Calculated properties

F-terminated α-Al<sub>2</sub>O<sub>3</sub>(0001) (10.2 F/nm²), reaction Al* + F* + CH3SH(g) → Al(SCH3)* + HF(g) at a top Al atom (originally bonded to 3 F and 3 O), in a rebuilt form of the surface, 1.37 nm² cell by rev-vdW-DF2//r2SCAN+rVV10 (remark: not checked against measurements; the surface has many rebuilt forms, and lower ones may exist) -> reaction energy of the ligand's uptake -0.02 eV
outward diffusion of Si at the N-terminated ε-TaN(10-11) surface, 1.2 Si atoms/nm², from its most stable site 2.15 to 4.3 Å deep to that on the surface by RPBE on rescaled rev-vdW-DF2 geometries (remark: not checked against measurements; a host atom moved far off its site; metastable, as a structure with a displaced host atom lies over 1 eV lower; the saddle leads to a state with a displaced host atom; not the effective barrier, as the route passes a lower minimum that would trap the atom) -> E<sub>TS</sub> − E<sub>IS</sub> without zero-point energy 0.41 eV
amorphous In-Zn mixed oxide with a molar In-to-Zn ratio of 2:1, In atom (bonded to 6 O at 2.11 to 2.48 Å), defect-free, quenched sample 8 by HSE06 on r2SCAN geometries (remark: such values missed their lab check, which had only other elements; a learned potential made the glass) -> QCC C_Q for In-115 165 MHz
dissociation of [Pt(C<sub>2</sub>HO<sub>4</sub>)(H<sub>2</sub>O)<sub>3</sub>]⁺ into [Pt(C<sub>2</sub>O<sub>4</sub>)(H<sub>2</sub>O)<sub>2</sub>], H<sub>2</sub>O and H⁺ in water, ligand, in any protonation state: oxalate by LC-ωPBE-D3(BJ)/SMD//B3LYP-D4 with no outer waters and a literature proton hydration energy (remark: the same calculation in ωB97M-V/SMD missed its lab check; the method's mean absolute error on like measurements is 4.1 log units) -> acid dissociation constant (pKa) at 25 °C -6.6
amorphous In-Ga oxide (In:Ga = 3:1), O atom (bonded to 4 In; 3.31 Å from the defect) at an O vacancy (charge +2; the missing O was bonded to 2 In and 1 Ga; nearest metals Ga at 2.3 Å, In at 2.5 Å, In at 2.5 Å, Ga at 2.6 Å and In at 2.9 Å) by r2SCAN (remark: not checked against measurements; a learned potential made the glass; without the cell's charged background, about 0.2 eV higher per unit of positive charge; with the core hole its sign may differ) -> O 1s BE shift (initial state only) vs. mean O BE of the defect-free film 1.14 eV, change in the atom's initial-state O 1s binding energy on introducing the defect 0.47 eV
GaSb (F-43m), recoiling Ga atom, bonded to 4 Sb, 144-atom cell at 0 K, kicked about 3° off [111], 3° from pointing at a bonded neighbour, on a line that passes 0.1 Å from the Sb atom 2.6 Å ahead by r2SCAN molecular dynamics (remark: not checked against measurements; the pseudopotentials are a few % off in the closest collision; from the kinematics of one head-on collision with a free atom) -> kinematic threshold energy E<sub>th</sub> of incident H ions for any lasting lattice damage 244 eV, kinematic threshold energy E<sub>th</sub> of incident He ions for any lasting lattice damage 66.7 eV, kinematic threshold energy E<sub>th</sub> of incident B ions for any lasting lattice damage 29.5 eV, kinematic threshold energy E<sub>th</sub> of incident F ions for any lasting lattice damage 20.4 eV, kinematic threshold energy E<sub>th</sub> of incident Ar ions for any lasting lattice damage 14.8 eV, kinematic threshold energy E<sub>th</sub> of incident As ions for any lasting lattice damage 13.7 eV
Al2 Pt1 (Fm-3m) by PBEsol + non-self-consistent spin-orbit coupling on rescaled r2SCAN geometries -> bulk electronic density of states at E<sub>F</sub> 0.395 states/(eV atom)
fluorinated wurtzite ZnO(10-10) (F coverage 11.9 nm⁻²), surface O atom (bonded to H and 3 Zn; donating an H bond to Br; 1.8 Å below the adsorbate-free surface's top heavy atom) beside reacted HBr (split into Br (on Zn) and H (on O)), coverage 0.75 per nm² by r2SCAN on r2SCAN+rVV10 geometries (remark: the surface is metastable, as it has a lower form; other products may be lower) -> ground-state partial charge on O from Bader analysis -1.31 e, Bader charge of O with the core hole (hole charge included) -0.90 e
I* on Ru(0001) with 5.9 pre-adsorbed C<sub>2</sub>H<sub>5</sub>* per nm², 1.02 nm² cell by rev-vdW-DF2 (remark: this method missed its lab check on clean surfaces) -> adsorption energy ΔE<sub>ads</sub> (exothermic negative) -2.92 eV, change in adsorbate binding energy from the clean surface (positive = weakened, negative = strengthened) 0.79 eV
an O vacancy with added N near the interface of amorphous HfO2 on amorphous SiO2, 5.5 Å into the amorphous HfO2 from interface 1 by TASK (remark: one site in one model; a metastable level in HSE06; includes a wider rearrangement of the stack; the same calculation in HSE06 missed its lab check) -> defect level (+2/+1) above E<sub>V</sub> of a-HfO<sub>2</sub> 1.57 eV
reconstructed clean β-Si<sub>3</sub>N<sub>4</sub>(0001) surface after adsorption of 12.0 Cl/nm², removal of one surface atom as SiCl4(g), 1.50 nm² cell by r2SCAN+rVV10 (remark: not checked against measurements; a rebuilt layer, which a real surface needn't reach; an upper bound) -> lowest removal energy found among the sites, with any ligands supplied by the surface 3.60 eV
a shorted capacitor of polar (Pca21) Hf0.5Zr0.5O2 (001) between Mo(110) electrodes, 8 cation planes thick, ordered alloy, bcc Mo strained to fit the film, abrupt single-domain model, polarization counted from cubic fluorite, with Al in place of the metal of the electrode's first plane at its top interface, polarized away from the top interface by LDA on r2SCAN+rVV10 geometries (remark: not checked against measurements; an electrode reconstructed) -> shift in the top-interface electron SBH from the unmodified interface's -0.31 eV
diamond cubic Si (Fd-3m), Se<sub>Si</sub>–Ga<sub>Si</sub>, net spin 0 μB at charge +1 and 1 μB at charge 0 by DD-r2SCAN (remark: such values missed their lab check) -> E<sub>em</sub>^vert (e⁻ capture, initial q = +1) 0.21 eV, vertical photoionization energy for electron emission from charge state 0 0.30 eV, vertical PL energy, valence band hole captured by the defect at q = 0 0.85 eV, vertical photoionisation energy for hole release from charge state +1 0.93 eV
Al3 Ir1 (P6<sub>3</sub>/mmc), freestanding 1.49-nm-thick (11-20)-oriented thin film, 7 atomic layers, 300 K, current along [1-100] by RPBE on rescaled r2SCAN geometries (remark: not checked against measurements) -> width-normalised Sharvin conductance G<sub>Sh</sub>/W 6.89 G₀/nm, ballistic conductance per unit cross-sectional area 0.353 ×10¹⁵ S/m², ballistic conductance per unit area normalised by its bulk value 1.39, conductivity relative to bulk at the same constant relaxation time 1.37
aqueous cleavage of the Si-H bond of SiH2(NH2)-H (a cluster model of hydrogen-rich nitride or polysilazane) by F⁻, 3 further explicit waters, etchant at 1 mol/L, associative path by LC-ωPBE-D3(BJ)/SMD//B3LYP-D4 (remark: this method missed its lab check) -> Δ‡G at 25 °C (greatest increase from the reactants or any preceding local minimum) 70.8 kJ mol⁻¹, per-bond log10 TST rate (rate in s⁻¹) for 1 M etchant at T = 25 °C 0.4
•Si≡C3 defect near the SiO<sub>2</sub>/4H-SiC(11-20) interface, 0.8 Å into the 4H-SiC from interface 1, total charge 0, reaction: Si-H + H2O → Si-OH + H2 by RPBE (remark: one path at one site in one model; the products have a lower arrangement; not checked against measurements) -> energy of the final state with respect to the neutral passivated site alone and a free H<sub>2</sub>O molecule 1.76 eV
Hf1 O4 Zr1 (Pc), F<sub>O</sub>–F<sub>O</sub>, polar orthorhombic phase, Hf and Zr in alternate (001) planes, charge +1, spin 1/2, on the O site with 1 Hf and 2 Zr at a mean 2.11 Å and the O site with 2 Hf and 1 Zr at a mean 2.11 Å, about C1 symmetry, nucleus: Zr with 5 O at 2.13 to 2.22 Å and 2 F at 2.18 to 2.33 Å, with the most spin by DD-PBE0 on HSE06 geometries (remark: hardly checked against measurements for such a metal; this charge is never the stable one; the orbital term is left out, and may be large; the isotropic part lacks core polarization) -> ⁹¹Zr anisotropic hyperfine coupling constant b (A∥ = a + 2b) -21.9 MHz
Pd2Al3 (P-3m1), D513 structure, in shear on (0001) along [-12-10], other stresses relaxed by r2SCAN (remark: the indices depend on the axes' setting, which may be turned 180° about c from the usual one) -> volumetric strain at a shear strain of 1.4% 0.0 %, volumetric strain at a shear strain of 3.5% 0.0 %, volumetric strain at a shear strain of 7% 0.2 %, volumetric strain at a shear strain of 10.5% 0.3 %, volumetric strain at a shear strain of 14% 0.6 %, volumetric strain at a shear strain of 17.5% 0.7 %
In-Ga-Zn oxide (amorphous, 5:1:6 metal atomic ratio), O atom (neighbours Ga at 1.95 Å (which has 4 O), Zn at 1.98 Å (4 O), In at 2.14 Å (5 O), In at 2.27 Å (6 O)), defect-free, quenched sample 6, 1 eV broadening, energy scale calibrated to ZnO's measured peak by r2SCAN with half a core hole (remark: not checked against measurements; a learned potential made the glass) -> absolute height of the 1st of 3 peaks in the oxygen K-edge absorption spectrum 0.98 Mb, O K-edge absorption cross section at the 2nd of 3 peaks 1.16 Mb, O K-edge XAS peak height (absolute cross section, 3rd of 3 peaks) 1.08 Mb
In-Ga-Zn oxide (amorphous, 3:1:2 metal atomic ratio), O atom (bonded to 2 In and 2 Zn; 2.98 Å from the defect) at an O vacancy holding one H (charge -1; as H on metal; the missing O was bonded to 1 In and 3 Zn; nearest metals Zn at 1.7 Å, Zn at 1.9 Å, In at 2.0 Å, Zn at 2.1 Å and Zn at 3.3 Å) by r2SCAN (remark: such values missed their lab check; a learned potential made the glass; it may ionize in a larger cell; metals trap two of the electrons, and in HSE06 such forms are almost never as stable as charge +1) -> nuclear quadrupole coupling constant C_Q of ¹⁷O 3.11 MHz, EFG tensor asymmetry 0.76
F-43m phase of GaSb with Si-for-Ga substitution at 6.25% of the Ga positions (doping level 1.1×10²¹ cm⁻³), periodic array of neutral dopants, at the undoped r2SCAN+rVV10 lattice, no spin-orbit coupling by HSE06 on r2SCAN geometries (remark: not checked against measurements) -> free electrons per dopant 1, calculated host bandgap before doping 0.838 eV
wurtzite AlN (P63mc), Au on Al's site, net spin 2 μB at charge 0 and 1 μB at charge -1 by DD-r2SCAN (remark: such barriers missed their lab check, and real ones can be far lower) -> Marcus-theory energy barrier to hole capture, initial charge -1 1.62 eV
outward diffusion of P at the Si-terminated tetragonal WSi2(112) surface, 1.2 P atoms/nm², from its most stable site 2.15 to 4.3 Å deep to that up to 2.15 Å deep by RPBE on rescaled rev-vdW-DF2 geometries (remark: not checked against measurements; metastable, as a structure with a displaced host atom lies over 1 eV lower; the saddle leads to a state with a displaced host atom; not the effective barrier, as the route passes a lower minimum that would trap the atom) -> E<sub>TS</sub> − E<sub>IS</sub> without zero-point energy -0.01 eV
Mg_Ta in a-TaB<sub>2</sub>, mean over sites by PBEsol on r2SCAN geometries (remark: not checked against measurements; a learned potential made the glass; sites were chosen for an easy hop of the host's atom) -> E<sub>bind</sub> to an adjacent Ta vacancy (> 0 for attraction) 0.07 eV, energy barrier for hopping into an adjacent Ta vacancy 0.79 eV, ΔQ relative to Ta self-diffusion (ΔE<sub>m</sub> − E<sub>b</sub>, vacancy mechanism, E<sub>b</sub> > 0 for attraction) -1.58 eV
polar Pca2_1 Hf<sub>0.5</sub>Zr<sub>0.5</sub>O<sub>2</sub>(001) slab between two TaN(110) electrodes held at the same potential, 8 cation planes thick, ordered alloy, rock-salt TaN strained to fit the film, abrupt single-domain model, polarization counted from cubic fluorite by r2SCAN+rVV10 (remark: this method missed its lab check; includes any change in the interface's bonding) -> change in electron Schottky barrier height on polarization reversal (P away from minus toward the electrode) 0.80 eV, effective screening length λ 0.079 Å
wurtzite GaN (P6<sub>3</sub>mc), V<sub>N</sub>–Be<sub>Ga</sub>, charge +1, spin 1/2, about C3v symmetry, nucleus: Ga with 3 N at 1.90 to 1.91 Å, with the most spin, mean of 3 alike by HSE06 (remark: this charge is never the stable one) -> ⁶⁹Ga nuclear quadrupole coupling eQV_zz/h 77.0 MHz, asymmetry parameter of the electric-field-gradient (EFG) tensor 0.05, atomic spin population (Voronoi partitioning) 0.194 electrons, local s-channel spin population (PAW-sphere projection) 0.010 electrons, local p-channel spin population (PAW-sphere projection) 0.051 electrons, d-orbital spin population in the atom's PAW sphere 0.008 electrons
the aqueous conversion of [In(C3H4N2)3(H2O)3]³⁺ (octahedral, singlet, ligand bound by 3 ring N, protonated at ring N ×3) to [In(C3H4N2)3(H2O)4]³⁺ (pentagonal bipyramidal, singlet, ligand bound by 3 ring N, protonated at ring N ×3), balanced by liquid water; ligand, in any protonation state: imidazole by ωB97M-V/SMD//B3LYP-D4 with 12 explicit outer waters and a learned potential's vibrations (remark: not checked against measurements; unsure by about 10 kJ/mol) -> ΔG° at 25 °C 12.0 kJ mol⁻¹
antiparallel bilayer of GaSe-type InTe in AbbA CbbC stacking, sites lettered from the bottom, anions in capitals by rev-vdW-DF2 (remark: not checked against measurements; sensitive to the choice of valence shells) -> energy difference from the AbbA BaaB stacking -11.97 meV per unit cell, interlayer spacing d (between the facing atomic planes) 3.143 Å
the gas-phase ligand exchange MoO(CH3)2Cl2 + Al(CH3)3 → MoO(CH3)3Cl + Al(CH3)2Cl by transition-state theory with Eckart tunneling on ωB97M-V//ωB97X-D3(BJ) (ωB97X-V for some structures) (remark: not checked against measurements; overstated, as the saddle lies below the reactants) -> log10(k<sub>∞</sub>/k<sub>coll</sub>) at 100 °C -3.6, log10(k<sub>∞</sub>/k<sub>coll</sub>) at 200 °C -4.2, log10(k<sub>∞</sub>/k<sub>coll</sub>) at 300 °C -4.6, log10(k<sub>∞</sub>/k<sub>coll</sub>) at 400 °C -4.9
monoclinic HfO2 (P21/c), Nb on Hf's site, charge 0, spin 1/2, about C1 symmetry, nucleus: Nb with 7 O at 2.00 to 2.26 Å, part of the defect and with the most spin by HSE06 (remark: not checked against measurements) -> C<sub>Q</sub>(⁹³Nb) 126 MHz, asymmetry parameter of the electric-field-gradient (EFG) tensor 0.62
Pt(111) with adsorbed cyclo-CCCH<sub>2</sub>CHCCHCH<sub>2</sub>CH by r2SCAN+rVV10//rev-vdW-DF2 (remark: the same calculation in rev-vdW-DF2 missed its lab check) -> ΔE<sub>form</sub> (ref. CH<sub>4</sub>(g) and H<sub>2</sub>(g)) 8.52 eV
In-Ga-Zn oxide (amorphous, 1:1:4 metal atomic ratio), Zn atom (bonded to 4 O; 3.48 Å from the defect) at an O vacancy (charge 0; the missing O was bonded to 1 In and 2 Zn; nearest metals Zn at 1.6 Å, Zn at 1.7 Å, In at 1.8 Å, Zn at 2.8 Å and In at 3.0 Å) by HSE06 on r2SCAN geometries (remark: such values missed their lab check; a learned potential made the glass) -> QCC C_Q for Zn-67 15.2 MHz